First-principles data

When CoGe2NiSi4 (Pm, No. 6) is calculated with MACE-MPA-0 (machine-learned potential) (remark: without LO-TO splitting), the ω_max(Γ) is 354 cm⁻¹.
When B2AsSb (P-4m2, No. 115) (biaxial ε_∥ = -1%, (001) plane) is calculated with PBE (remark: without LO-TO splitting), the ω_max(Γ) is 669 cm⁻¹.
We ran MACE-MPA-0 (machine-learned potential) on Ta2WGeSi4 (Pmm2, No. 25) (remark: without LO-TO splitting) and found that its ω_max(Γ) is 244 cm⁻¹.
When Na2PbO2 (C2/c) is calculated with SevenNet-l3i5 (machine-learned potential) (remark: without LO-TO splitting), the ω_max(Γ) is 490 cm⁻¹.
We ran CHGNet 0.3.0+D3(BJ) (machine-learned potential) on a 2D sheet of HfSeO (strained +2% along both in-plane axes) (remark: without LO-TO splitting) and found that its ω_max(Γ) is 362 cm⁻¹.
We ran MACE-MPA-0 (machine-learned potential) on Ru2NiSi6 (Immm, No. 71) (remark: without LO-TO splitting) and found that its ω_max(Γ) is 413 cm⁻¹.
When KAsO2 (R-3m) is calculated with SevenNet-0 (machine-learned potential) (remark: without LO-TO splitting), the ω_max(Γ) is 367 cm⁻¹.
We ran LDA on AgAl (Fd-3m) (remark: without LO-TO splitting) and found that its ω_max(Γ) is 240 cm⁻¹.